Calculations on ZnAlPS [P3m1] with HSEsol yield a ΔEf of -0.84 eV/atom.